DFT results

crystal	case	functional	remark	Si-29 contact hyperfine constant [MHz]	axial component b of the ²⁹Si hyperfine tensor (A∥ = a + 2b) [MHz]
Si	complex of In at a substitutional site and a C interstitial (In_Si–C_i), charge 0, spin 1/2, about Cs symmetry, nucleus: Si with 1 C at 1.80 Å, 3 Si at 2.33 to 2.48 Å and 1 In at 3.02 Å, 1.8 Å from the atom with the most spin	DD-PBE0 on HSE06 geometries	sensitive to the k-mesh; rough, as it's sensitive to the k-mesh; the isotropic part lacks core polarization	25.5	-0.81